Q: What does r²SCAN give for Sr2PtO4 (I41/acd)?
A: The magnetic moment is 0.00 μB per atom.

Task: estimate the r²SCAN+rVV10 result for TlHgInTe4 (I-4, no. 82).
Answer: magnetic moment 0.00 μB per atom